DFT results

orthorhombic TiNbB2 (001) surface (#38); r2SCAN (remark: on the Nb side of (001), with the saddle 0.57 eV below the gas); E_a(NH3(g) dissociative adsorption, r2SCAN) 0.00 eV
rhombohedral MgZnTi2O6 (#146); r²SCAN+rVV10; magnetic moment 0.00 Bohr magnetons per atom
orthorhombic Sc4TeS2 (130) surface (#63); r²SCAN+rVV10; WF 3.11 eV
rhombohedral Bi15Sc16GaO48 (#146); r²SCANh; formation energy per atom -2.54 eV per atom
orthorhombic Sc7Pt2S2 (011) surface (#44); r2SCAN; E_surf 0.98 J m⁻²
tetragonal CuBe2GaS4 (#82); r²SCAN+rVV10; ρ 3.58 g/cm^3; E_hull (compound itself excluded from the hull) 14 meV/atom; energy of cohesion 4.36 eV per atom
thortveitite-type indium disilicate; B3LYP; calculated bandgap energy 4.82 eV
wurtz-stannite AgCd2GaS4 (010) surface, atoms: as cut; HSE06, as a correction to r²SCAN+rVV10; ionisation potential at the HSE06 level 5.49 eV; HSE06 electron affinity 3.18 eV
monoclinic GeS3 (#11), wavelength: 450; HSE06 with independent particles; absorption coefficient α at λ = 450 nm from the HSE06 band structure 27.18 per μm; HSE06 high-frequency dielectric constant in the independent-particle approximation 9.79
Li2BrCl (R-3m); r2SCAN; ρ 2.88 g/cm^3; E_hull (compound itself excluded from the hull) 14 meV/atom; energy of cohesion 3.34 eV per atom
Ag8InGa7O16 (C2/m), carriers: electrons; HSE06; smallest HSE06 direct gap between the first and second conduction bands near the band edge (up to 5 eV) 2.05 eV
tetragonal Zn3Mn9O16 (103) surface (#115); r2SCAN; E_surf 1.17 J m⁻²
trigonal SrBi2O6 (#162); r²SCAN, an upper bound; polar well depth 0.0 meV/atom; ferroelectric switching barrier 0.0 meV/atom
SbTe2 (C2/m); optB86b-vdW (remark: with spin-orbit coupling); E_hull (compound itself excluded from the hull) 41 meV/atom
CaBi2O6 (P-31m); HSE06; calculated lowest direct bandgap 2.83 eV
rhombohedral InP3 (indium triphosphide) (#166); r²SCAN+rVV10; G 28 GPa; modulus of elasticity 74 GPa
monoclinic La2Al7 (112) surface (#12); r2SCAN; E_surf 0.96 J m⁻²
tetragonal ordered Mg0.2Cd0.8Te (#119); DD-RSH-CAM with spin-orbit coupling; calculated bandgap energy 2.02 eV
orthorhombic Lu3SbO7 (#63); the study of doping limits (r²SCAN, against HSE06's band edges); n-type pinning energy below the CBM 1.18 eV; Fermi-level limit for hole doping, measured upward from the top of the valence band 1.32 eV
tetragonal TmCuAs2 (102) surface (#129); r2SCAN; DFT-r2SCAN adsorption energy of atomic oxygen -1.217 eV; r²SCAN adsorption energy of OOH 1.27 eV; r2SCAN adsorption energy of O relative to that of OOH -2.48 eV
monoclinic MoAl15Bi8As8 (#5); r²SCAN+rVV10; ρ 5.35 g/cm^3; E_hull (compound itself excluded from the hull) 186 meV/atom; energy of cohesion 3.51 eV per atom
orthorhombic Y2CuGe3 (#69); r2SCAN; G 61 GPa; modulus of elasticity 150 GPa
TaMoN (P4/nmm), (001) surface; r²SCAN+rVV10; WF 2.76 eV
cubic Sc3MgC (#221); r2SCAN; G 65 GPa; modulus of elasticity 157 GPa
trigonal Zr8O2N (0001) surface (#164); r2SCAN; DFT-r2SCAN adsorption energy of atomic fluorine -2.839 eV
tetragonal La16MgCu15Sb32 (#121); r²SCAN+rVV10; G 34 GPa; modulus of elasticity 89 GPa
tetragonal BiAl2S4 (100) surface (#126); r2SCAN; E_surf 0.28 J m⁻²
CdZn4Se5 (I-4m2); the study of doping limits (r²SCAN, against HSE06's band edges); n-type pinning energy below the CBM -0.22 eV; Fermi-level limit for hole doping, measured upward from the top of the valence band -0.38 eV
rhombohedral LaBi3Te6 (#160); HSE06; magnetic moment 0.00 Bohr magnetons per atom
wolframite-type magnesium tungstate (010) surface; r²SCAN+U; E_vac − E_VBM 7.31 eV
tetragonal ErAgS2 (#109); HSE06 (remark: 4f levels left out); calculated bandgap energy 1.90 eV
triclinic BaSrLaBiO6 (001) surface (#2); r2SCAN; E_surf 0.90 J m⁻²